Calculated properties

* InGaZnO4 quenched into the amorphous state at 3 K ps⁻¹, In atom (bonded to 5 O at 2.06 to 2.23 Å), melt-quench model no. 2, without defects: LAK on r2SCAN geometries (remark: such values missed their lab check, which had only other elements; a learned potential made the glass; the sign means little, as η is near 1) C_Q (e²qQ/h) of ¹¹⁵In 232 MHz
* amorphous Si3N4 with 4.3×10¹⁴ cm⁻² NH2 and 4.3×10¹⁴ cm⁻² NH, 1,2,4-triazole adsorbed, 1.16 nm² of surface per supercell: r2SCAN+rVV10 (remark: one patch of a glass that a learned potential made; the slab has a lower form) change in the cell's dipole moment on adsorption (positive if its positive end points outward) -0.25 e Å, zero-point vibrational energy correction to E_ads 0.04 eV, molar entropy of adsorption (harmonic) at 250 °C and 1 bar -171 J/(mol K)
* isolated system of one neutral hafnium atom and one neutral platinum atom, Pt → Hf (at rest), vs. E_lab, classical scattering on the repulsive part of V(r), lowest state found: scalar-relativistic r2SCAN (remark: not checked against measurements) nuclear contribution to the stopping cross section at 209 eV 538 eV Å², nuclear contribution to the stopping cross section at 628 eV 1110 eV Å², nuclear contribution to the stopping cross section at 2093 eV 2250 eV Å², nuclear contribution to the stopping cross section at 6279 eV 4010 eV Å²
* Hf(SiCl3)Cl3 → HfCl3 + SiCl3 (gas phase): r2SCAN-D4//ωB97X-D3(BJ) (remark: not checked against measurements) D_0 2.59 eV
* amorphous Ta2O5 with 4.7 OH per nm², reaction [C2H3O2]* + MoO2Cl2 → Cl* + [C2H3O2]MoO2Cl* at a full inhibitor layer of acetic acid (bound by AcOH + OH* → C2H3O2* + H2O; 3.9 per nm²), less one molecule per cell,, 1.27 nm² cell: optB88-vdW//r2SCAN+rVV10 (remark: not checked against measurements; one patch of a glass that a learned potential made; the slab has a lower form) transition-state energy relative to the separated reactants -1.02 eV, Ea from the adsorbed state 0.74 eV
* AlN(0001) with 75% of the surface Al atoms bearing NH2 and 25% bearing NH3, reaction N-H* + HfCl4 → N-HfCl3* + HCl, in-plane cell area 1.00 nm², pressure of the gas 10 Pa: transition-state theory on r2SCAN+rVV10 (remark: not checked against measurements; the polar slab has an unscreened field) EA (Arrhenius) for volatile product desorption at 250 °C 0.37 eV, log10 of the prefactor of desorption of the gaseous product in s⁻¹ at 250 °C 14.8, log10 of the rate coefficient for desorption of the gaseous product in s⁻¹ at 250 °C 11.3
* the gas-phase ion-pair formation e⁻ + TiCl(OEt) → Ti(OEt)⁺ + Cl⁻ + e⁻: CCSD(T)//ωB97X-D3(BJ) (remark: not checked against measurements) Eth (thermochemical, 0 K) 7.85 eV
* α-cristobalite SiO2(101) with 4.9 single silanols per nm², etch step (*O)SiF3 + HCl(g) → *OH + SiClF3(g) (HCl breaking the last Si-O back bond; once the site has reacted with 2 HF), 1.63 nm² cell: ωB97M-V//r2SCAN+rVV10 with a CCSD(T) cluster correction (remark: r2SCAN+rVV10 missed its lab check on barriers) intrinsic activation energy (relative to the adsorbed reactant) 1.54 eV, transition-state energy relative to the separated reactants 1.11 eV, backward barrier from the adsorbed product state 0.87 eV
* ruthenium [P6_3/mmc, No. 194], vacancy-mediated migration of nickel, on the Ru sublattice, in a pair with one Ru vacancy: optB86b-vdW on r2SCAN geometries (remark: the same calculation in r2SCAN missed its lab check on differences between solutes) diffusion activation energy at the equilibrium vacancy concentration 4.81 eV, Q at fixed vacancy concentration 1.88 eV
* clean α-Al2O3(0001) surface with an adsorbed Ru_4 cluster, lowest-energy isomer identified, without surface reaction: r2SCAN+rVV10 (remark: this method missed its lab check; the flat form isn't level) energy gain per atom on clustering of isolated adatoms (positive if clustering is favourable) 2.06 eV, detachment energy of one atom to an isolated adatom 3.14 eV, excess energy per atom relative to the bulk metal 2.76 eV, Eb/n relative to isolated gas-phase atoms (positive = bound) 3.91 eV, fragmentation energy, N → 2 + 2 atoms, both fragments adsorbed 3.45 eV
* the aqueous cleavage of the B-O bond of B(OH)2-OSi(OH)3 (a cluster model of borosilicate glass) by OH⁻, 3 further explicit waters, etchant at 1 mol/L, associative path: r2SCAN-D4/SMD//B3LYP-D4 (remark: this method missed its lab check; the change with temperature is unreliable) lg(k/s⁻¹) per bond from Eyring theory at 80 °C and c(etchant) = 1 mol/L 6.5
* the reaction CH2C(C)CCH* → CH2CC* + CHC* on Ru/Si-terminated CsCl-type RuSi(110): r2SCAN+rVV10//rev-vdW-DF2 (remark: the same calculation in rev-vdW-DF2 missed its lab check) Ea from the adsorbed reactant 1.31 eV
* gas-phase ion-pair formation e⁻ + n-C5H12 → nPr⁺ (rearranged) + C2H5⁻ + e⁻, parent molecule: pentane: CCSD(T)//ωB97X-D3(BJ) (remark: not checked against measurements) Eth (thermochemical, 0 K) 11.23 eV
* interstitial H near the Si0.75Ge0.25/Si(001) interface, with the Si0.75Ge0.25 pseudomorphic, 6.8 Å into Si, measured from interface 1, 2 Si bonds (q = +1), 1 Si bonds (q = -1): hybrid DFT (HSE06) (remark: one site in one model; a metastable level; this method missed its lab check; includes rebonding) vertical transition level relative to the valence band maximum of Si0.75Ge0.25, q = -1 → 0 0.06 eV, reorganization energy in the final charge state, q = -1 → 0 0.31 eV, ΔQ (0/-1) 5.7 amu^½ Å
* gas-phase dissociative ionization e⁻ + InMe2(SiH3) → InMe(SiH3)⁺ + CH3 + 2 e⁻: PBE0-D3(BJ)//ωB97X-D3(BJ) (remark: not checked against measurements) Eth (thermochemical, 0 K) 8.48 eV
* amorphous HfO2 with 6.7 OH per nm², reaction [C4H9O3P]H* + HfI4 → [C4H9O3P]HfI3* + HI at a full inhibitor layer of butylphosphonic acid (bound by BuPO3H2 + OH* → PC4H10O3* + H2O; 3.3 per nm²), less one molecule per cell,, 1.19 nm² cell: r2SCAN+rVV10 (remark: one patch of a glass that a learned potential made) QTAIM charge of the reacting O atom at the transition state -1.48 e, QTAIM charge of the reacting H atom at the transition state 0.26 e, QTAIM charge of the reacting Hf atom at the transition state 2.33 e, QTAIM charge of the reacting I atom at the transition state -0.24 e